amorphous InGaZnO4 of low density (5.53 g/cm³), O atom (bonded to 1 In, 1 Ga and 1 Zn; 2.51 Å from the defect) at an O vacancy holding one H (charge -1; as H on metal; the missing O was bonded to 1 Ga and 2 Zn; nearest metals Zn at 1.8 Å, Zn at 2.5 Å, Ga at 2.7 Å, Zn at 3.4 Å and Ga at 3.8 Å)
functional: r²SCAN
remark: such values missed their lab check; a learned potential made the glass; metals trap two of the electrons, and in HSE06 such forms are almost never as stable as charge +1
¹⁷O quadrupolar coupling constant C_Q: 5.56 MHz
asymmetry parameter of the nuclear quadrupole interaction: 0.36